Simulation summary

amorphous phase of In-Ga-Zn-O with 2:3:1 cation stoichiometry, H atom (neighbours Zn at 1.73 Å (which has 4 O), In at 1.84 Å (5 O); nearest O at 2.42 and 2.50 Å) at an O vacancy with one H 2.3 Å away (charge 0; as H on metal; the missing O was bonded to 2 In and 1 Ga; the metals nearest to the vacant site are Ga at 1.6 Å, In at 1.9 Å, In at 3.3 Å, In at 3.4 Å and Ga at 3.6 Å); HSE06 on r2SCAN geometries (remark: a learned potential made the glass; this form is never the stable one in HSE06); s-orbital spin population in the atom's PAW sphere: 0.008 electrons
ordered In$_{0.125}$Al$_{0.875}$N (Cm, No. 8), palladium interstitial, atomically ordered alloy, each species in equilibrium with its pure elemental phase; r2SCAN with HSE06 band edges (remark: a lower state may be missing; not checked against measurements); defect formation energy at mid-gap: 5.43 eV; q minimizing the formation energy E$_{f}$(q) at E$_{F}$ = E$_{g}$/2 above the VBM: 0.00 e
beta-gallium sesquioxide (C2/m, No. 12), molybdenum on the gallium site, charge +2, spin 1/2, on the Ga site with 6 O at a mean 2.00 Å, about Cs symmetry, nucleus: Ga with 6 O at 1.91 to 2.11 Å, 3.14 Å from the atom with the most spin, mean of 2 alike; DFT-HSE06 (remark: the isotropic part lacks core polarization); principal value of A(⁶⁹Ga) closest to zero: 124 MHz; gallium-69 hyperfine parameter along the principal axis of second-strongest coupling: 124 MHz; largest-magnitude principal value of the ⁶⁹Ga hyperfine tensor: 135 MHz
Ir (Fm-3m), dissolved K; optB86b-vdW on r2SCAN geometries (remark: the same calculation in r2SCAN missed its lab check on differences between solutes); Q$_{vac}$ (equilibrium, from the most stable site): 3.53 eV
m-HfO$_{2}$(-111) surface with mixed hydroxylation, 2.3 bridging and 2.3 terminal OH per nm², reaction O-H* + CoCp2 → O-Co(C5H5)* + CpH (first ligand exchange), periodic surface cell, 1.31 nm²; r2SCAN+rVV10; difference in zero-point energy between the transition state and the adsorbed state: -0.15 eV; zero-point vibrational energy (ZPVE) correction to the TS energy, relative to the separated reactants: -0.11 eV; ZPE(adsorbed state before reaction) − ZPE(separated reactants): 0.04 eV
interstitial Cl near the Si$_{4}$O$_{5}$N$_{2}$/Si(001) interface, depth 0.1 Å into Si measured from interface 2, 1 Si neighbours bonded at charge +1, 1 Si at charge -1, Fermi energy at the Si VBM, Cl$_{2}$-molecule reference; DFT-HSE06 (remark: one site in one model; includes a wider rearrangement of the stack; the defect moves or rebonds away from this site; not converged with the cell's size; not checked against measurements); E$_{f}$ (q = -1): 1.14 eV
wurtzite AlN (P63mc), B on Al's site next to interstitial H, net spin 0 μB at charge +1 and 1 μB at charge 0; DFT-r2SCAN (remark: one charge is never the lowest (negative U); such barriers missed their lab check, and real ones can be far lower); height of the crossing point above the initial-state minimum in the configuration coordinate diagram, electron capture at q = +1: 0.10 eV; ΔE$_{b}$ for e⁻ capture (Marcus), initial charge state +1: 0.01 eV; classical barrier to hole trapping by the defect in charge state 0, from configuration-coordinate curves: 1.25 eV; Marcus-theory energy barrier to hole capture, initial charge 0: 1.79 eV
Al(CH3)2 adsorbed on Al/Ni-terminated NiAl(110) precovered with 1.2 iPr-dad per nm², 1.64 nm² cell, iPr-dad: 1,4-diisopropyl-1,4-diazabutadiene; rev-vdW-DF2; smallest bond length between Al of the adsorbate and Ni of the surface: 2.54 Å; shortest adsorbate-surface Al-Al bond length: 2.93 Å; intramolecular Al–C bond length of the adsorbed species: 2.00 Å; longest intra-adsorbate C-H bond length: 1.11 Å
initially adsorbate-free Ru(0001) slab with O added at an areal density of 7.9 nm⁻², recoil ejection of Ru from the surface, outward kick perpendicular to the surface on the Ru atom (9 Ru-Ru plus 2 Ru-O surface bonds, 1.16 Å below the top atom), 0.76 nm² supercell at 0 K; PBEsol on r2SCAN geometries (remark: the same calculation in r2SCAN missed its lab check on differences between elements' cohesive energies); energy to remove a neutral Ru atom to infinity without relaxation: 10.60 eV
aqueous cleavage of the Si-Ge bond of SiH-Ge at a corner of a ten-atom cage cut from silicon and capped with H, as on a (111) face, with Si elsewhere (a cluster model of SiGe) by F⁻, associative pathway, 3 additional explicit waters, etchant concentration 1 mol/L; ωB97M-V/SMD//B3LYP-D4 (remark: this method missed its lab check; ωB97M-V's barriers for Ge and SiGe are far above those from measured etch rates); gas-phase electronic contribution to ΔG‡ at 25 °C: -64.0 kJ/mol; continuum solvation contribution to ΔG‡ at 25 °C: 103.0 kJ/mol; ZPE part of the Gibbs barrier (25 °C): -5.8 kJ/mol; finite-temperature enthalpy correction to the Gibbs free energy barrier (without ZPVE) at 25 °C: -0.6 kJ/mol; ΔG‡ − ΔH‡ at 25 °C (entropic term, −TΔS‡): 59.2 kJ/mol
wurtzite ZnO(10-10) hydroxylated to 3.0 terminal and 3.0 bridging OH plus 3.0 adsorbed H$_{2}$O per nm², C atom (in C8H25HfN4; bonded to 3 H and N; one of 8 alike) of reacted Hf(NMe2)4 (turned into C8H25HfN4 (with H from the slab, on O)), at a coverage of 0.75/nm²; r2SCAN on r2SCAN+rVV10 geometries (remark: other products may be lower); ground-state partial charge on C from Bader analysis: 0.42 e; final-state Bader charge of C, including the core-hole charge: -0.73 e; screening electrons gained by the adsorbate with the core hole (Bader count, which overstates charge transfer): 0.11; CLS_max − CLS_min for C 1s over like atoms (initial state): 0.54 eV
pristine tantalum (110) substrate, surface Ta atom (bonded to H and 10 Ta, and to Br of the adsorbate; 0.1 Å above the adsorbate-free surface's top heavy atom) beside reacted HBr (split into Br (on Ta) and H (on Ta)), at a coverage of 0.81/nm²; r2SCAN+rVV10 (remark: other products may be lower); Ta–H bond length: 2.03 Å; d$_{min}$(Ta–Ta): 2.81 Å; maximum Ta–Ta bond length: 3.31 Å; tantalum–bromine bond distance to the adsorbate: 2.94 Å